Task: estimate the r2SCAN result for Li₃Ce₃PaS₈ (lithium cerium protactinium sulfide) in R-3m.
Answer: μ_0M_s 0.13 T